## Al-on-Ge defect in atomic layer 5 (site 3, next to 3 Ge and 1 Si atoms) of the Si0.5Ge0.5/amorphous Ti0.50(Si,Ge)0.50 junction, sample 9
HSE06 + SOC results
dopant segregation energy referenced to the bulk: -0.474 eV
change in n-type Schottky barrier height: 1.07 eV